- aqueous-phase [Sn(H3SiO4)(H2O)4]+, roughly square pyramidal, singlet, ligand bound by 1 O, protonated at O ×3; ligand, in any protonation state: silicate: ωB97M-V/SMD//B3LYP-D4 with no outer waters Wiberg bond order from Sn to the ligand's O 0.56, lowest Wiberg bond order from Sn to water 0.11, highest Wiberg bond order from Sn to water 0.33